Hf0.5Zr0.5O2 in the tetragonal P42/nmc structure with La replacing 6.25% of the cations, charge-balanced by vacancies on 1.56% of the O sites (film constrained in plane to the (111) net of the polar phase, biaxially strained by -1%, own lowest-energy orientation, alloy modeled by one Hf15Zr15La2O63 SQS) was studied in r²SCAN+rVV10 (remark: the tetragonal cell is distorted, and is tetragonal only on average), where its effective coordination number of La equals 7.2, its mean bond length of lanthanum atoms equals 2.431 Å, its effective coordination number of Hf equals 6.4, its mean bond length of hafnium atoms equals 2.125 Å, its effective coordination number of Zr equals 6.6 and its mean bond length of zirconium atoms equals 2.148 Å.